cleavage of the Si–C bond in SiF₃-CH₃, a molecular model of low-k organosilicate glass, by the F⁻ ion in water, 3 further explicit waters, etchant at 1 mol/L, an alternative to the lowest path found, associative path by DLPNO-CCSD(T)/CBS//B3LYP-D4 plus ωB97M-V/SMD solvation (remark: this method missed its lab check; rough, as a constrained structure stands in for a saddle) -> Gibbs free energy barrier at 25 °C (largest rise from the reactants or any preceding minimum) 135.8 kJ/mol
cleavage of the Si–O bond by HF in water for the Si(OSiH₃)F₂-OSiH₃ cluster model of SiO₂, 6 further explicit waters, etchant at 1 mol/L, an alternative to the lowest path found, associative path by r²SCAN-D4/SMD//B3LYP-D4 (remark: this method missed its lab check) -> Gibbs free energy barrier at 25 °C (largest rise from the reactants or any preceding minimum) 46.6 kJ/mol
the aqueous cleavage of the B-O bond of B(OH)2-OPO(OH)2 (a cluster model of borophosphosilicate glass) by F⁻, 3 further explicit waters, etchant at 1 mol/L, associative path by LC-ωPBE-D3(BJ)/SMD//B3LYP-D4 (remark: this method missed its lab check) -> Gibbs free energy barrier at 25 °C (largest rise from the reactants or any preceding minimum) 38.6 kJ/mol, log10 of the per-bond transition state theory rate in s⁻¹ at 25 °C in 1 M etchant 6.0
the aqueous cleavage of the In-Sb bond of InCl2(H2O)-SbH2 (a cluster model of InSb) by HBr, 3 further explicit waters, etchant at 1 mol/L, its parts already together, a path on which the metal first binds the new group by PBE0-D3(BJ)/SMD//B3LYP-D4 (remark: this method missed its lab check; the metal has fewer neighbors than in many solids, so may react far more easily than its film; the metal may hold too few waters; ωB97M-V's barriers on metals are below measured ones) -> Gibbs free energy barrier at 25 °C (largest rise from the reactants or any preceding minimum) 81.5 kJ/mol, base-10 logarithm of the per-bond Eyring rate in s⁻¹ at 25 °C and a pre-associated etchant concentration of 1 mol L⁻¹ -1.5